First-principles data

## PdIn₂(010) in Fddd, #70, 7.4 Å thick layer
PBEsol results
vacuum work function: 4.26 eV

## Sc2Zn in I4/mmm, (100) surface, 6.5 Å film
LDA results
remark: doubtful: it includes the strain energy of another functional's geometry
surface energy γ: 1.73 J/m^2

## WPt3Ni, (010) film, about 14 Å thick (on the ordered crystal's own axes), with Ir for the outermost Pt
HSE06 results
vacuum work function: 5.03 eV

## CsNaHgTe₂(100) in I4̄m2, #119, 4.8 Å thick layer
HISS+SOC results
calculated band gap: 1.96 eV

## LiCa₂TcH₆ in Fm3̄m, #225, Mn on the Tc site (MnTc), substituted fraction x = 1/4
r2SCAN results
lattice parameter a: 7.256 Å
average distance from the impurity site to the 6 nearest atoms: 1.699 Å
relative change in volume per atom: -1.738 %

## La8PdSn2 in C2/m
r2SCAN results
remark: doubtful: it relaxed to a cell whose proportions differ from the given one's by over 8%
Debye temperature (elastic): 142.4 K

## sodium nickel oxide(100) in Pmmn, #59, 4.2 Å thick layer
HSE12 results
remark: doubtful: this k-mesh is coarse for a metal
electron affinity (EA): 3.17 eV

## MgLaNiAl(110) in Cmc2₁, #36, 4.0 Å thick layer
HISS+SOC results
density of states within about 0.2 eV of the Fermi energy: 0.642 states/eV per atom

## Al₂MoO₆ in P4₂/mnm, #136
HSE12s results
calculated band gap: 2.49 eV

## MgVRu₂(110) in P4/mmm, #123, 4.2 Å thick layer
r2SCAN+rVV10 results
remark: doubtful: it includes the strain energy of another functional's geometry
surface energy γ: 2.57 J/m^2

## La₂MnIr₃ in R3̄m, #166, neutral La-on-Mn antisite defect (LaMn), 24 atoms/cell
r2SCAN+rVV10 results
density of states within about 0.4 eV of the Fermi energy: 0.600 states/eV per atom
spin polarization near E_F: -2.99 %
net spin magnetic moment per cell: 9.829 μ_B
largest local magnetic moment (spin contribution): 3.472 μ_B

## Sc₄Ru₃Pd in P4/mmm, #123, Pt on the Pd site (PtPd), substituted fraction x = 1/4
r2SCAN+SOC results
remark: doubtful: it includes the strain energy of another functional's geometry
substitution energy: -0.81 eV

## CsVS₂O₈ in P3̄, #147, neutral interstitial H (Hᵢ), 36 atoms/cell
HSE06 results
remark: doubtful
calculated largest gap near E_F: 1.533 eV

## Mg2InN in R-3m, (11-20) surface, 9.6 Å film
optB88-vdW results
vacuum work function: 3.62 eV

## MoSiC₂ in P1, #1, neutral Si vacancy defect (VSi) (site 1 of 3), 24-atom supercell, referenced to the pure elements
HSE06 results
remark: doubtful: it includes the strain energy of another functional's geometry
E_f: 5.50 eV

## CoCu in R-3m, (11-20) surface, 5.0 Å film
HSE06 results
remark: doubtful: it includes the strain energy of another functional's geometry
surface energy γ: 1.62 J/m^2

## Na2MgH4S2O8 in P-1
r2SCAN+D3(BJ) results
lattice parameter a: 5.147 Å
cell parameter along the b axis: 5.758 Å

## Ag2CdGeS4 in Pmn21, As substituting for S (site 2 of 3), 1 in 16
PBEsol results
substitution energy: 1.55 eV

## Ta in Im-3m, Gd substituting for Ta, 1 in 32
PBEsol results
density of states within about 0.4 eV of the Fermi energy: 1.275 states/eV per atom
spin polarization near E_F: 0.87 %
net spin magnetic moment per cell: 7.23 μ_B
largest local magnetic moment (spin contribution): 6.974 μ_B

## YHOSe(100) in P2₁/m, #11, 10.3 Å thick layer
LDA results
calculated band gap: 2.14 eV

## MgLa₃Al(001) in Cmcm, #63, 10.9 Å thick layer
TM results
vacuum work function: 3.26 eV

## holmium oxyfluoride(0001) in R3̄m, #166, 6.3 Å thick layer
r2SCAN results
largest local magnetic moment (spin contribution): 3.937 μ_B

## Ag8Cu in P-1
r2SCAN results
E_form: 0.04 eV per atom

## Li2RaSnSe4 in I-42m, (100) surface, 7.1 Å film
HSE06 results
ionization potential (IP): 6.55 eV

## Hf₂O(010) in Pnnm, #58, 8.5 Å thick layer
HSE06 results
vacuum work function: 3.96 eV

## V₃Cu₂ in I4/mmm, #139, Ni on the Cu site (Ni_Cu), substituted fraction x = 1/10
LDA results
density of states within about 0.4 eV of the Fermi energy: 0.826 states/eV per atom

## Pt₂Te(101̄1) in P6₃/mmc, #194, 12.6 Å thick layer
HSE06 results
remark: doubtful: it includes the strain energy of another functional's geometry
surface energy γ: 1.05 J/m^2

## sulfur trioxide in P2₁/c, #14, Sn on the S site (SnS), substituted fraction x = 1/8
r2SCAN+D3(BJ) results
lattice parameter a: 5.714 Å
cell parameter along the b axis: 4.186 Å
length of lattice vector c: 9.169 Å
average distance from the impurity site to the 2 nearest atoms: 1.932 Å
relative change in volume per atom: -0.475 %

## Rb₂NaHgF₆(100) in I4/m, #87, 9.2 Å thick layer
r2SCAN+SOC results
vacuum work function: 7.35 eV

## Fe5O8 in C2/m, (110) surface, 4.8 Å film
r2SCAN results
magnetic moment per atom: 1.69 μB/atom

## TaW₃S₈ in Imm2, #44
HSE06+D3(BJ) results
density of states within about 0.4 eV of the Fermi energy: 0.171 states/eV per atom

## ordered Mg₀.₃₇₅Cd₀.₅Zn₀.₁₂₅O in Pmm2, #25
GW (G0W0@r2SCAN) results
calculated largest gap near E_F: 1.905 eV
calculated HOMO-LUMO gap: 1.905 eV